Calculated properties

At the LC-ωPBE-D3(BJ)/SMD//B3LYP-D4 level, the aqueous cleavage of the Hf-O bond of Hf(OH)3-OAl(OH)2(H2O) (a cluster model of doped or mixed HfO2) by HCl (3 further explicit waters, etchant at 1 mol/L, its parts already together, direct path with no adduct) (remark: this method missed its lab check; the metal has fewer neighbors than in many solids, so may react far more easily than its film; the metal may hold too few waters; ωB97M-V's barriers on metals are below measured ones; forms with a further bridge, which can be much lower, were left out) shows a Gibbs energy barrier at 25 °C (largest rise from the reactants or any minimum reached first, even off the path) of 58.6 kJ/mol and a log10 of the Eyring rate per bond in s⁻¹ (25 °C, 1 mol/L of preassociated etchant) of 2.5.

According to r²SCAN-D4/SMD//B3LYP-D4, acid hydrolysis of the Si–N bond in the silicon nitride cluster model Si(NH₂)₂(OH)-NHSiH₃ by H₃O⁺ in aqueous solution (associative pathway, 4 additional explicit waters, etchant concentration 1 mol/L) (remark: this method missed its lab check; probably overstates the barrier, as another protonated group would leave first; ωB97M-V's Si-N barriers are far below those from measured etch rates) has a Gibbs energy barrier at 25 °C (largest rise from the reactants or any minimum reached first) of 53.6 kJ/mol and a log10 of the Eyring rate per bond in s⁻¹ (25 °C, 1 mol/L of etchant) of 3.4.

According to r²SCAN-D4/SMD//B3LYP-D4, Ge-Si bond oxidation in SiGe (modeled as a Ge(OH)F₂-SiH₃ cluster) by peracetic acid (PAA) in aqueous solution (3 additional explicit water molecules, 1 M etchant, stepwise oxidation) (remark: this method missed its lab check; B3LYP-D4 and ωB97M-V disagree, so the saddle may be misplaced; ωB97M-V's barriers for Ge and SiGe are far above those from measured etch rates) has a Gibbs energy barrier at 25 °C (largest rise from the reactants or any minimum reached first, even off the path) of 32.5 kJ/mol and a log10 of the Eyring rate per bond in s⁻¹ (25 °C, 1 mol/L of etchant) of 7.1.

At the ωB97M-V/SMD//B3LYP-D4 level, the aqueous oxidation of the Si-P bond of SiH2(OH)-PH2 (a cluster model of phosphorus-doped silicon) by H2O2 with HF (3 further explicit waters, etchant at 1 mol/L, its parts already together, an alternative to the lowest path found, multistep oxidation) (remark: this method missed its lab check) shows a Gibbs energy barrier at 25 °C (largest rise from the reactants or any minimum reached first) of 111.9 kJ/mol.

According to ωB97M-V/SMD//B3LYP-D4, aqueous Si-N bond scission in Si(NH₂)(OH)₂-NHSiH₃ (a cluster representing silicon nitride) by H₃PO₄ in the presence of H₃O⁺ (3 additional explicit water molecules, 1 M preassociated etchant, associative pathway) (remark: this method missed its lab check; probably overstates the barrier, as another protonated group would leave first; ωB97M-V's Si-N barriers are far below those from measured etch rates) has a Gibbs energy barrier at 25 °C (largest rise from the reactants or any minimum reached first) of 17.8 kJ/mol and a log10 of the Eyring rate per bond in s⁻¹ (25 °C, 1 mol/L of preassociated etchant) of 9.7.

According to ωB97M-V/C-PCM//B3LYP-D4, hydrolytic Si–N scission mediated by aqueous NH₃ in a SiH(OH)₂-NHSiH₃ cluster representing silicon nitride (associative pathway, 3 additional explicit waters, etchant concentration 1 mol/L) (remark: this method missed its lab check; ωB97M-V's Si-N barriers are far below those from measured etch rates) has a Gibbs energy barrier at 25 °C (largest rise from the reactants or any minimum reached first) of 60.7 kJ/mol and a log10 of the Eyring rate per bond in s⁻¹ (25 °C, 1 mol/L of etchant) of 2.2.

According to DLPNO-CCSD(T)/CBS//B3LYP-D4 plus ωB97M-V/SMD solvation, Si–H bond cleavage in Si(OH)₃-H by NH₂O⁻ in aqueous solution (associative pathway, 3 additional explicit waters, etchant concentration 1 mol/L) (remark: this method missed its lab check) has a Gibbs energy barrier at 25 °C (largest rise from the reactants or any minimum reached first) of 75.2 kJ/mol and a log10 of the Eyring rate per bond in s⁻¹ (25 °C, 1 mol/L of etchant) of -0.4.

At the r²SCAN-D4/SMD//B3LYP-D4 level, the aqueous oxidation of the Ge-Si bond of Ge(OH)2-Si on an edge of a ten-atom cage cut from silicon and capped with H, as on a (100) face, with Si elsewhere (a cluster model of SiGe) by HO2⁻ (3 further explicit waters, etchant at 1 mol/L, multistep oxidation) (remark: this method missed its lab check; ωB97M-V's barriers for Ge and SiGe are far above those from measured etch rates) shows a Gibbs energy barrier at 25 °C (largest rise from the reactants or any minimum reached first) of 28.8 kJ/mol and a log10 of the Eyring rate per bond in s⁻¹ (25 °C, 1 mol/L of etchant) of 7.8.

According to LC-ωPBE-D3(BJ)/SMD//B3LYP-D4, Si-Si oxidation in the Si(SiH₃)(OH)₂-SiH₃ silicon cluster model by HOCl(aq) (concerted oxidation with 3 additional explicit waters, etchant concentration 1 mol L⁻¹) (remark: this method missed its lab check; only the oxidant's O transfer was searched, and its Cl transfer may be much faster) has a Gibbs energy barrier at 25 °C (largest rise from the reactants or any minimum reached first) of 76.4 kJ/mol and a log10 of the Eyring rate per bond in s⁻¹ (25 °C, 1 mol/L of etchant) of -0.6.

At the LC-ωPBE-D3(BJ)/SMD//B3LYP-D4 level, H₃PO₄-mediated Si–N bond cleavage in the Si(NH₂)₂(OH)-NHSiH₃ cluster model of SiN_x in water (2 additional explicit water molecules, 1 M etchant, associative mechanism, second alternative to the lowest pathway found) (remark: this method missed its lab check; rough, as a constrained structure stands in for a saddle; ωB97M-V's Si-N barriers are far below those from measured etch rates) shows a Gibbs energy barrier at 25 °C (largest rise from the reactants or any minimum reached first) of 57.2 kJ/mol.

At the r²SCAN-D4/SMD//B3LYP-D4 level, Si–Si bond scission by OH⁻ in water for the silicon model cluster SiH₂(SiH₃)–SiH₃ (no additional explicit H2O molecules, 1 mol/L etchant, associative route) (remark: this method missed its lab check; with so few waters the barrier may be far off) shows a Gibbs energy barrier at 25 °C (largest rise from the reactants or any minimum reached first) of 25.9 kJ/mol and a log10 of the Eyring rate per bond in s⁻¹ (25 °C, 1 mol/L of etchant) of 8.3.

According to ωB97M-V/SMD//B3LYP-D4, the aqueous cleavage of the Si-Si bond of SiH2(OH)-SiH3 (a cluster model of silicon) by HF2⁻ with NH4⁺ (3 further explicit waters, etchant at 1 mol/L, its parts already together, associative path) (remark: this method missed its lab check; rough, as its top isn't a saddle) has a Gibbs energy barrier at 25 °C (largest rise from the reactants or any minimum reached first) of 72.7 kJ/mol and a log10 of the Eyring rate per bond in s⁻¹ (25 °C, 1 mol/L of preassociated etchant) of 0.1.

According to LC-ωPBE-D3(BJ)/SMD//B3LYP-D4, Si-N bond breaking by H2O, with assistance from H₃PO₄, in the water-solvated SiF₃-N(CH₃)₂ cluster model of SiCN (associative pathway, 3 additional explicit waters, etchant concentration 1 mol/L) (remark: this method missed its lab check; rough, as its top isn't a saddle; ωB97M-V's Si-N barriers are far below those from measured etch rates) has a Gibbs energy barrier at 25 °C (largest rise from the reactants or any minimum reached first) of 66.3 kJ/mol and a log10 of the Eyring rate per bond in s⁻¹ (25 °C, 1 mol/L of etchant) of 1.2.

At the ωB97M-V/SMD//B3LYP-D4 level, Sc–N bond cleavage in ScF₂(H₂O)-NHSc(OH)₂(H₂O) (a cluster model of ScN) by HF₂⁻ in aqueous solution (plus 3 explicit H2O, etchant conc. 1 M, route beginning with attachment of the incoming group to the metal) (remark: this method missed its lab check; the metal has fewer neighbors than in many solids, so may react far more easily than its film; the metal may hold too few waters; ωB97M-V's barriers on metals are below measured ones; forms with a further bridge, which can be much lower, were left out) shows a Gibbs energy barrier at 25 °C (largest rise from the reactants or any minimum reached first) of 47.4 kJ/mol and a log10 of the Eyring rate per bond in s⁻¹ (25 °C, 1 mol/L of etchant) of 4.5.

According to PBE0-D3(BJ)/SMD//B3LYP-D4, the aqueous oxidation of the Si-H bond of Si-H on the dimer of a nine-atom cage cut from Si(100) and capped with H (a cluster model of silicon) by peracetic acid with HF (alternative pathway (not the lowest found), stepwise oxidation, +3 explicit H2O, 1 M etchant preassociated) (remark: this method missed its lab check) has a Gibbs energy barrier at 25 °C (largest rise from the reactants or any minimum reached first) of 118.0 kJ/mol.

According to ωB97M-V/SMD//B3LYP-D4, the Sc-O bond-breaking reaction in aqueous etching of Sc silicate by the F⁻ ion (cluster model Sc(OH)₂(H₂O)-OSi(OH)₃) (microsolvated by 3 additional H2O, etchant at 1 M, associative route (new group binds the metal first), not the lowest identified) (remark: this method missed its lab check; the metal has fewer neighbors than in many solids, so may react far more easily than its film; the metal may hold too few waters; ωB97M-V's barriers on metals are below measured ones; forms with a further bridge, which can be much lower, were left out) has a Gibbs energy barrier at 25 °C (largest rise from the reactants or any minimum reached first) of 54.0 kJ/mol.

At the ωB97M-V/C-PCM//B3LYP-D4 level, the aqueous oxidation of the Si-Si bond of Si(SiH3)(SnH3)(OH)-SiH3 (a cluster model of SiGeSn) by H2O2 (3 further explicit waters, etchant at 1 mol/L, multistep oxidation) (remark: this method missed its lab check) shows a Gibbs energy barrier at 25 °C (largest rise from the reactants or any minimum reached first) of 114.2 kJ/mol and a log10 of the Eyring rate per bond in s⁻¹ (25 °C, 1 mol/L of etchant) of -7.2.

At the ωB97M-V/SMD//B3LYP-D4 level, splitting of Si(OSiH₃)(CH₃)₂–OSiH₃ (a cluster mimicking low-k organosilica) at the Si–O bond by H₃PO₄ and H₃O⁺ acting together in water (microsolvated by 3 additional waters, 1 M etchant with its components preassociated, direct no-adduct channel other than the lowest identified) (remark: this method missed its lab check) shows a Gibbs energy barrier at 25 °C (largest rise from the reactants or any minimum reached first) of 88.4 kJ/mol.

At the ωB97M-V/SMD//B3LYP-D4 level, water-induced Si–Ge bond scission in aqueous Si(OH)₃-Ge(GeH₃)₃ (a molecular model of SiGe) (pure water, 3 explicit water molecules added, via the associative pathway) (remark: this method missed its lab check; ωB97M-V's barriers for Ge and SiGe are far above those from measured etch rates) shows a Gibbs energy barrier at 25 °C (largest rise from the reactants or any minimum reached first) of 61.0 kJ/mol and a log10 of the Eyring rate per bond in s⁻¹ (25 °C, in pure water) of 2.1.

According to PBE0-D3(BJ)/SMD//B3LYP-D4, the aqueous cleavage of the Si-Sb bond of SiH2(OH)-SbH2 (a cluster model of antimony-doped silicon) by F⁻ with NH4⁺ (3 additional explicit water molecules, 1 M preassociated etchant, associative pathway) (remark: this method missed its lab check; the vibrations don't confirm a saddle) has a Gibbs energy barrier at 25 °C (largest rise from the reactants or any minimum reached first) of 41.6 kJ/mol and a log10 of the Eyring rate per bond in s⁻¹ (25 °C, 1 mol/L of preassociated etchant) of 5.5.

At the r²SCAN-D4/SMD//B3LYP-D4 level, the aqueous-phase Si-O bond breaking of the silylated oxide or low-k film cluster model Si(OH)₃-OSi(CH₃)₃ by F⁻ (associative pathway, 3 additional explicit waters, etchant concentration 1 mol/L) (remark: this method missed its lab check) shows a Gibbs energy barrier at 25 °C (largest rise from the reactants or any minimum reached first) of 63.7 kJ/mol and a log10 of the Eyring rate per bond in s⁻¹ (25 °C, 1 mol/L of etchant) of 1.6.

According to ωB97M-V/C-PCM//B3LYP-D4, aqueous-phase Zr–O bond breaking by the HF₂⁻ anion in zirconium silicate modeled by the ZrF₃-OSi(OH)₃ cluster (plus 3 explicit H2O, etchant conc. 1 M, route beginning with attachment of the incoming group to the metal) (remark: this method missed its lab check; the metal has fewer neighbors than in many solids, so may react far more easily than its film; the metal may hold too few waters; ωB97M-V's barriers on metals are below measured ones; forms with a further bridge, which can be much lower, were left out) has a Gibbs energy barrier at 25 °C (largest rise from the reactants or any minimum reached first) of 38.3 kJ/mol and a log10 of the Eyring rate per bond in s⁻¹ (25 °C, 1 mol/L of etchant) of 6.1.

According to PBE0-D3(BJ)/SMD//B3LYP-D4, F⁻-mediated splitting of Zr(OH)F₂-OZr(OH)₃ (ZrO₂ model cluster) at its Zr–O bond under aqueous conditions (plus 3 explicit H2O, etchant conc. 1 M, route beginning with attachment of the incoming group to the metal) (remark: this method missed its lab check; the metal has fewer neighbors than in many solids, so may react far more easily than its film; the metal may hold too few waters; ωB97M-V's barriers on metals are below measured ones; forms with a further bridge, which can be much lower, were left out) has a Gibbs energy barrier at 25 °C (largest rise from the reactants or any minimum reached first) of 58.2 kJ/mol and a log10 of the Eyring rate per bond in s⁻¹ (25 °C, 1 mol/L of etchant) of 2.6.

According to PBE0-D3(BJ)/SMD//B3LYP-D4, the reaction of Si(OSiH₃)₂(SiH₃)-H with water, assisted by H₃PO₄, in aqueous solution that breaks the Si-H bond (a cluster representing silicon's native oxide) (3 additional explicit H₂O, etchant at 1 mol L⁻¹, alternative pathway (associative) rather than the lowest found) (remark: this method missed its lab check) has a Gibbs energy barrier at 25 °C (largest rise from the reactants or any minimum reached first) of 93.2 kJ/mol.